At the PBE0-D3(BJ)//ωB97X-D3(BJ) level, the gas-phase dissociative ionization e⁻ + MeCp → C6H6⁺ (SMILES CC1=CC=C[C]1) + H + 2 e⁻ (parent molecule: methylcyclopentadienyl radical) (remark: not checked against measurements; a ground state's spin is unsure) shows a minimum energy thermochemically required for the reaction at 0 K of 12.78 eV.
According to DFT-r2SCAN, an interstitial Cu atom in porous organosilicate glass (SiCOH) with two methyls per three Si atoms (charge state 0, averaged over the lowest-energy site in each cell) (remark: the glass is a bond-switching model) has a Cu Bader charge of 0.05 e and a total spin moment M_tot of 1 Bohr magnetons.
At the ωB97X-D3(BJ) level, gaseous HfOI2 (name: diiodooxohafnium) shows an interatomic distance d(Hf-O) of 1.737 Å, a centre-to-ligand Hf–I distance of 2.699 Å, an I-Hf-I bond angle of 128 deg and a θ(I–Hf–O) of 116 deg.
At the r2SCAN+rVV10 level, rock-salt MgO with 4 Ba for Mg in 16 formula units (one quasi-random cell, stress-free, space group P1) (remark: not checked against measurements; the rock-salt cell is probably only metastable; the rock-salt cell is partly reconstructed) shows an effective co-ordination number of magnesium of 4.6, a largest deviation of Mg from its ideal lattice site of 0.92 Å and a largest deviation of O from its ideal lattice site of 1.06 Å.
According to rev-vdW-DF2, O adatom on Ir(111) has a shortest adsorbate-to-substrate O–Ir bond distance of 2.05 Å.
According to r2SCAN-D4//ωB97X-D3(BJ), the gas-phase dissociation SiCpH2 → SiCpH + H (remark: not checked against measurements) has a bond strength (BDE, 0 K) of 2.34 eV.
According to rev-vdW-DF2//r2SCAN+rVV10, the etch step (*O)2(*SiF)SiF + HF(g) → (*O)(*SiF)SiF2 + *OH (HF breaking the Si-O back bond; O inserted in two of its back bonds) on Si(100)(2×1) with two F atoms per dimer (one on each Si) (cell area 1.18 nm²) (remark: r2SCAN+rVV10 missed its lab check on barriers) has an energy barrier from the adsorbed reactants to the transition state of 0.74 eV, a transition state energy E_TS referenced to the free reactants of 0.44 eV, a reverse activation energy of 1.02 eV and an overall energy barrier (largest rise from any state to a later one) of 0.74 eV.
According to DFT-r2SCAN, an In atom (with a share of the trapped electrons; neighbours O at 2.11, 2.12, 2.22 and 2.41 Å; nearest metal In at 2.88 Å; 4.34 Å from the defect) at interstitial H (charge -1; as a hydroxyl; nearest metals Ga at 2.5 Å, Zn at 2.5 Å, In at 2.6 Å, In at 2.6 Å and Zn at 3.3 Å) in amorphous InGaZnO4 (cooled at 3 K/ps) (remark: a learned potential made the glass; it may ionize in a larger cell; metals trap two of the electrons, and in HSE06 such forms are almost never as stable as charge +1) has an increase in s-electron count within the atomic sphere relative to the same atom without the defect of 0.16.
According to rev-vdW-DF2//r2SCAN+rVV10, the reaction O-H* + SiMe3(NHSiMe3) → O-SiMe2(NHSiMe3)* + CH4 (first ligand exchange) on a-SiO2 at a surface coverage of 4.1 OH/nm² (cell area 1.45 nm²) (remark: r2SCAN+rVV10 missed its lab check on barriers; one patch of a glass that a learned potential made) has an E_a (from the adsorbed state) of 1.46 eV, a transition state energy E_TS referenced to the non-interacting reactants of 0.27 eV, a transition-state energy relative to the adsorbed products of 2.29 eV and an effective barrier with desorption included (largest climb from any state to a later one along the reaction path) of 1.46 eV.
According to DFT-HSE06, an interstitial Ni atom (Ni_i) in GeSi3 (P-4m2) (alloy with an ordered atomic arrangement) has a d_min(Ni–Si), q = 0 of 2.27 Å.
According to harmonic transition-state theory on optB88-vdW//rev-vdW-DF2, the reaction cyclo[C(CH2CH3)(SiH)CHCHCHCH]* → cyclo[C(CH2CH3)(Si)CHCHCHCH]* + H* on Ni/Si-terminated NiSi(010) (axes b < a < c) (remark: the same calculation in rev-vdW-DF2 missed its lab check on barriers) has a log₁₀ of the forward rate constant k_f (s⁻¹) at 200 °C of 8.4, a log₁₀ of the forward rate constant k_f (s⁻¹) at 300 °C of 9.3, a log₁₀ of the forward rate constant k_f (s⁻¹) at 400 °C of 9.9 and a log10 of the reverse rate coefficient in s⁻¹ per surface site at 300 °C, for unit coverages of the reacting species of 8.9.
According to DFT-r2SCAN, an interstitial Cl atom (Cl_i) in scandium trialuminide (Pm-3m) (ground-state configuration, 4 Al and 2 Sc around Cl, matrix Al forced out of lattice positions) has a net Bader charge of chlorine of -1.35 e and a Bader atomic volume of chlorine of 19.7 Å³.
At the optB88-vdW//rev-vdW-DF2 level, MoCl4(ads) on Zn-precovered Mo(110) with an Zn areal density of 14.3 × 10^14 cm⁻² (supercell area of 1.12 nm²) (remark: the same calculation in rev-vdW-DF2 missed its lab check on clean surfaces) shows an adsorption energy (negative values indicate binding) of -2.24 eV.
According to r2SCAN on r2SCAN+rVV10 geometries, a Cl atom (bonded to 3 Ru of the surface) of reacted MoCl5 (split into Cl4Mo (on Ru) and Cl (on Ru)) on Ru(0001), with a quarter layer of O in hcp hollows (2×2) (coverage 0.99 per nm²) (remark: other products may be lower) has a Q_Bader of Cl (ground state) of -0.41 e, a final-state partial charge on Cl from Bader analysis, including the charge of the core hole of 0.01 e and a core-hole-induced increase in the adsorbate's Bader electron count (overestimates CT) of 0.65.
At the PBEsol ΔSCF on HSE06 geometries level, an O atom (bonded to 3 Al at 1.79 to 2.17 Å; 5.1 Å from the defect's centre; 4.7 Å into the amorphous Al2O3 from the interface at the N face (000-1) of GaN) at an O vacancy (charge 0; 4.8 Å into the amorphous Al2O3 from the interface at the Ga face (0001) of GaN) in a stack of GaN(0001)–Al2O3 interface structure (remark: atoms' shifts narrowly missed their lab check; one small model of the interface; the glass has partly ordered) shows an O 1s XPS peak shift toward higher binding energy from the average position inside the amorphous Al2O3 before the defect is introduced of -0.86 eV, an initial-state O 1s CLS vs. the mean line of the defect-free a-Al2O3 interior of -0.53 eV and a core-hole relaxation contribution to the O 1s chemical shift vs. the defect-free a-Al2O3 interior average of -0.33 eV.
At the HSE06 ΔSCF on r2SCAN+rVV10 geometries level, a surface O atom (bonded to 3 Hf, and to Si of the adsorbate; 1.2 Å below the adsorbate-free surface's top heavy atom) beside intact adsorbed SiH4 on HfO2(-111) (monoclinic, hydroxylated, 2.3 terminal OH nm⁻² + 2.3 bridging OH nm⁻²) (surface coverage 0.76 nm⁻²) (remark: its lab check passed, but had no case like this) shows an E_B(O 1s) (adsorbate-free surface E_vac = 0, calibrated to one experimental line) of 536.13 eV and an O 1s chemical shift referenced to the substrate's own O 1s line of 0.94 eV.
According to harmonic transition-state theory on RPBE//rev-vdW-DF2, the reaction CoCp(CO)2* → Co(cyclo[CCHCHCHCH])(CO)2* + H* on Si-terminated CoSi2(111) precovered with 1.3 Co(Cp) per nm² (1.49 nm² cell) (remark: an adsorbed state may be short-lived; the reactant is unbound in this method, so this means little) has a log₁₀ of the forward rate constant k_f (s⁻¹) at 200 °C of 4.9, a log₁₀ of the forward rate constant k_f (s⁻¹) at 300 °C of 6.3 and a log₁₀ of the forward rate constant k_f (s⁻¹) at 400 °C of 7.2.
At the harmonic transition-state theory on RPBE//rev-vdW-DF2 level, the reaction Rh(CH3C(O)CHC(CH2)O)(acac)2* → Rh(acac)2* + CH3C(O)CHC(CH2)O* on Rh(111) (acac: acetylacetonate) shows a log₁₀ of the forward rate constant k_f (s⁻¹) at 200 °C of 8.7, a log₁₀ of the forward rate constant k_f (s⁻¹) at 300 °C of 9.8, a log₁₀ of the forward rate constant k_f (s⁻¹) at 400 °C of 10.5 and a log10 of the reverse rate coefficient in s⁻¹ per surface site at 300 °C, for unit coverages of the reacting species of 1.7.
According to PBE0-D3(BJ)//ωB97X-D3(BJ), the gas-phase dissociation InCpMe → InCp + CH3 (remark: not checked against measurements) has a bond strength (BDE, 0 K) of 0.22 eV.
According to DD-RSH-CAM, interstitial Co in MgO (Fm-3m) (remark: a lower state may be missing; a charge may not be stable; a further charge may be stable; this method missed its lab check) has a q_min (lowest stable charge state) of -1 e.
At the HSE06 + transition-state theory with a kT/h prefactor level, the •Ge≡O3 defect near the GeO2/Ge(001) interface (3.7 Å into the amorphous GeO2 from interface 2, total charge 0, reaction: Ge-H + H2O → Ge-OH + H2) (remark: one path at one site in one model; not checked against measurements) shows a log10(k_f/s⁻¹) with zero-point energy correction at 125 °C of -15.1 and a log10(k_f/s⁻¹) with zero-point energy correction at 400 °C of -3.4.
According to DFT-r2SCAN, Sn_Ga + H near the interface of amorphous Al2O3 on amorphous InGa3Zn2O8 (distance from interface 1 into the amorphous InGa3Zn2O8: 6.3 Å) (remark: one site in one model; includes a wider rearrangement of the stack; its depth differs with its charge; not checked against measurements) has a binding energy with respect to atomic H (positive = exothermic binding) at E_F = E_V of amorphous InGa3Zn2O8 of 4.79 eV, a hydrogen binding energy (positive when bound, relative to the free atom) for a midgap Fermi level in amorphous InGa3Zn2O8 of 3.94 eV and a binding energy E_b referenced to an isolated H atom, positive for a bound state, for the Fermi level at the conduction band minimum of amorphous InGa3Zn2O8 of 3.08 eV.
At the DFT-PBEsol level, lanthanum- and fluorine-doped Hf0.5Zr0.5O2 in the nonpolar Pbcn o-phase (6.25% of cation sites and 3.12% of anion sites, respectively) (stress-free, Hf15Zr15La2O62F2 SQS supercell, one configuration) (remark: not checked against measurements) shows a shortest lattice parameter of the pseudocubic cell of 5.010 Å, an intermediate edge length of the pseudocubic cell of 5.216 Å and a maximum pseudocubic lattice parameter of 5.696 Å.
At the DFT-r2SCAN level, the P63mc phase of ZnO incorporating 2.6×10²¹ Ga atoms per cm³ in place of 6.25% of its Zn atoms (neutral dopants arranged periodically, fixed undoped r2SCAN cell, without spin-orbit interaction) (remark: not checked against measurements) shows a Fermi energy E_F above the conduction-band minimum (CBM) of 1.773 eV.